Simulation summary

Within HSE06, a pair made of B at a substitutional site and interstitial Cr (B<sub>Si</sub>–Cr<sub>i</sub>) in Si (charge 0, spin 5/2, about C3v symmetry, nucleus: Si with 4 Si at 2.34 to 2.46 Å and 1 Cr at 2.48 Å, 2.48 Å from the atom with the most spin, mean of 3 alike) is found to have a spin density integrated over the atom's Voronoi cell of 0.108 electrons, a PAW-sphere s spin population of the atom of -0.004 electrons, a local p-channel spin population (PAW-sphere projection) of 0.021 electrons and a d-orbital spin population in the atom's PAW sphere of 0.009 electrons.
A pair made of a Si vacancy and interstitial O (V<sub>Si</sub>–O<sub>i</sub>) in 4H-SiC (P6<sub>3</sub>mc) (4H polytype, charge -1, spin 1/2, on the hexagonal site of Si, about Cs symmetry, nucleus: Si with 4 C at 1.87 to 1.90 Å, 4.56 Å from the atom with the most spin, mean of 2 alike) was studied in PBEsol on HSE06 geometries, where its spin density integrated over the atom's Voronoi cell equals 0.008 electrons.
A native Si interstitial (Si<sub>i</sub>) in β-Si<sub>3</sub>N<sub>4</sub> (charge +3, spin 1/2, about Cs symmetry, nucleus: Si with 4 N at 1.64 to 1.81 Å and 2 Si at 2.44 to 2.46 Å, part of the defect, 2.46 Å from the atom with the most spin) was studied in DD-PBE0 on HSE06 geometries, where its spin density integrated over the atom's Voronoi cell equals 0.004 electrons.
Within HSE06, a pair made of O-site N and O-site N (N<sub>O</sub>–N<sub>O</sub>) in baddeleyite-type HfO<sub>2</sub> (charge -1, spin 1/2, on the O site with 4 Hf at a mean 2.20 Å and the O site with 4 Hf at a mean 2.20 Å, about Ci symmetry, nucleus: Hf with 6 O at 2.06 to 2.27 Å and 1 N at 2.23 Å, 2.23 Å from the atom with the most spin, mean of 2 alike) (remark: this charge is never the stable one) is found to have a spin density integrated over the atom's Voronoi cell of 0.011 electrons, a local p-channel spin population (PAW-sphere projection) of 0.002 electrons and a d-orbital spin population in the atom's PAW sphere of 0.007 electrons.